Task: estimate the hybrid DFT (HSE06) result for Sc3InGaN5 in R3m, No. 160.
Answer: calculated band-gap energy 2.2 eV

Task: estimate the DSH result for Cl3F in Cmc21, No. 36 (at p = 6 GPa).
Answer: calculated band-gap energy 5.1 eV

Q: What does HSE12 give for CaNbO3 in R3c, No. 161?
A: The calculated band-gap energy is 0.0 eV.

Task: estimate the HISS result for HfZr2Ni in P4/mmm, No. 123.
Answer: calculated band-gap energy 0.0 eV